Calculations on the reaction toluidine → C7H8N* + H* (by C-H scission; toluidine = p-toluidine) on pristine Mo(110) (1.12 nm² of surface per supercell) with RPBE//r²SCAN+rVV10 (remark: not checked against measurements) yield a reaction energy to the adsorbed products relative to the separated reactants (annealed surface) of -1.63 eV. Calculations on the reaction O-H* + Hf(MeCp)2Me(OMe) → O-Hf(MeCp)2Me* + MeOH (Hf(MeCp)2Me(OMe) = methoxo(methyl)bis(methylcyclopentadienyl)hafnium) on methylated amorphous SiO2 with 2.8 Si-CH3/nm² and 1.4 OH/nm² (model of SiOCH) (1.45 nm² of surface per supercell) with rev-vdW-DF2//r²SCAN+rVV10 (remark: not checked against measurements; one patch of a glass that a learned potential made; the slab may have a lower form) yield a ΔE_r for forming the adsorbed products from the non-interacting reactants of -0.58 eV, a ΔE, separated reactants → separated products of -0.44 eV, a reaction energy from the separated reactants to the separated products, with the surface annealed of -0.75 eV and a desorption energy of the gaseous by-product of 0.14 eV.